Computed values

formula	symmetry	system	theory	remark	result
Hf3GeO8	P-43m	-	DFT (PBE)	-	frequency of the lowest Γ-point optical mode (negative values denote imaginary frequencies) 99.43 1/cm; direction-averaged optical dielectric constant 4.920; n<sub>∞</sub> (orientational average) 2.218; birefringence (n<sub>e</sub> − n<sub>o</sub>) 0.000
WGeSiO<sub>6</sub>	P2	-	CHGNet 0.3.0 (machine-learned potential)	doubtful: it relaxed to a cell whose proportions differ from the given one's by over 8%	frequency of the lowest Γ-point optical mode (negative values denote imaginary frequencies) -67.87 1/cm
Bi<sub>2</sub>Sb<sub>4</sub>Se<sub>2</sub>Te<sub>7</sub>	Cm	-	PET-MAD-S 1.6+D3(BJ) (machine-learned potential)	-	frequency of the lowest Γ-point optical mode (negative values denote imaginary frequencies) 36.81 1/cm
Pd<sub>8</sub>Ge<sub>3</sub>Si	P-6m2	-	MACE-MPA-0 (machine-learned potential)	-	frequency of the lowest Γ-point optical mode (negative values denote imaginary frequencies) -59.26 1/cm
MoWSe<sub>6</sub> (molybdenum tungsten selenide)	P4mm	-	PET-OMAD-S (machine-learned potential)	doubtful: it relaxed to a cell whose proportions differ from the given one's by over 8%	frequency of the lowest Γ-point optical mode (negative values denote imaginary frequencies) -65.12 1/cm
Cs<sub>2</sub>Rb<sub>2</sub>Cl<sub>3</sub>Br	P4mm	-0.8% equibiaxial strain in (100)	DFT (PBE)	-	frequency of the lowest Γ-point optical mode (negative values denote imaginary frequencies) 29.63 1/cm; direction-averaged optical dielectric constant 2.736
hcp titanium	-	+0.8% equibiaxial strain in (0001)	DFT-LDA	-	frequency of the lowest Γ-point optical mode (negative values denote imaginary frequencies) 121.4 1/cm
intermetallic Mn<sub>2</sub>AlGa<sub>2</sub>	Cmmm	-	MACE-MPA-0 (machine-learned potential)	-	frequency of the lowest Γ-point optical mode (negative values denote imaginary frequencies) 55.21 1/cm
intermetallic Ni<sub>12</sub>LiAl<sub>3</sub>	P4/mmm	-	PET-OMat-S (machine-learned potential)	-	frequency of the lowest Γ-point optical mode (negative values denote imaginary frequencies) 87.15 1/cm
ferrous selenide	-	2D sheet, under an in-plane biaxial strain of +0.5%	DFT-LDA	doubtful	frequency of the lowest Γ-point optical mode (negative values denote imaginary frequencies) 150.1 1/cm
PbSnSe<sub>2</sub> (lead tin selenide)	Pmm2	constrained to the PbSnS<sub>2</sub> lattice	DFT (PBE)	-	frequency of the lowest Γ-point optical mode (negative values denote imaginary frequencies) 34.55 1/cm
GaAl<sub>3</sub>Sb<sub>2</sub>As<sub>2</sub>	Pm	ε_[010] = +1%, uniaxial	DFT (r2SCAN)	-	frequency of the lowest Γ-point optical mode (negative values denote imaginary frequencies) 56.51 1/cm
cubic strontium titanium oxide	-	ε_[110] = -1%, uniaxial	PET-MAD-S 1.6 (machine-learned potential)	-	frequency of the lowest Γ-point optical mode (negative values denote imaginary frequencies) -82.95 1/cm
GeBi<sub>2</sub>Te<sub>4</sub>	-	2D sheet	MACE-MPA-0 (machine-learned potential)	-	frequency of the lowest Γ-point optical mode (negative values denote imaginary frequencies) 27.55 1/cm
ScLuAl<sub>2</sub>O<sub>6</sub> (scandium lutetium aluminum oxide)	R3	-	MACE-MPA-0 (machine-learned potential)	-	frequency of the lowest Γ-point optical mode (negative values denote imaginary frequencies) 161.7 1/cm
RbCdSb	P4/nmm	+2.4% biaxial strain in the (001) plane	DFT-LDA	-	frequency of the lowest Γ-point optical mode (negative values denote imaginary frequencies) 39.79 1/cm
MgCdZnO<sub>3</sub> (magnesium cadmium zinc oxide)	Cm	applied [010]–[001] shear of +4.5%	DFT (PBEsol)	-	frequency of the lowest Γ-point optical mode (negative values denote imaginary frequencies) 86.17 1/cm
B2 CoFe	Pm-3m	uniaxial strain ∥ [110]: -3%, transverse dimensions constant	DFT (PBE)	-	frequency of the lowest Γ-point optical mode (negative values denote imaginary frequencies) 239.8 1/cm
SiGe<sub>7</sub>	Amm2	-	GFN1-xTB (tight binding)	-	frequency of the lowest Γ-point optical mode (negative values denote imaginary frequencies) 48.39 1/cm
WMoS<sub>2</sub>Se<sub>2</sub>	P-6m2	(0001)-plane biaxial strain: +3%, cell clamped out of plane	PBE+D3(BJ)	-	frequency of the lowest Γ-point optical mode (negative values denote imaginary frequencies) 27.15 1/cm
B20 CoSi	P213	-3% biaxial strain in the (001) plane	PET-OMat-S+D3(BJ) (machine-learned potential)	-	frequency of the lowest Γ-point optical mode (negative values denote imaginary frequencies) 203.7 1/cm
MoWO5	I4mm	-	PET-OMAD-S (machine-learned potential)	-	frequency of the lowest Γ-point optical mode (negative values denote imaginary frequencies) -97.34 1/cm
PdHf2	Fm-3m	-	rev-vdW-DF2	-	frequency of the lowest Γ-point optical mode (negative values denote imaginary frequencies) 134.0 1/cm
CsHgAs3O6	R3	-	MACE-MPA-0 (machine-learned potential)	-	frequency of the lowest Γ-point optical mode (negative values denote imaginary frequencies) 50.14 1/cm